Calculated properties

* SrFeCO2 in P4/mmm: CHGNet 0.3.0 (machine-learned potential) lowest optical phonon at the zone centre (negative if imaginary) -730.3 cm⁻¹